| crystal | space group | method | result | lab value |
|---|---|---|---|---|
| K3BAs2 | C2/c | HSE06 with spin–orbit coupling | undoped electrical conductivity over relaxation time along the best-conducting direction at 900 K 3.3e-05 ×10¹⁸ per Ω m s; second-highest principal conductivity over scattering time at 900 K without doping 1.9e-05 ×10¹⁸ per Ω m s; electrical conductivity divided by relaxation time (undoped, third-best conducting axis, 900 K) 1.1e-05 ×10¹⁸ per Ω m s | - |
| zirconium(III) chloride (ZrCl3) | P6_3/mcm | r²SCAN | lattice constant a 6.587 Å; cell parameter along the c axis 6.044 Å | a = 6.384, c = 6.134 Å (β) |